Calculated properties

[r2SCAN+rVV10] Cs2ThAt6 [Fm-3m]: average volume per atom = 50.8 Å³/atom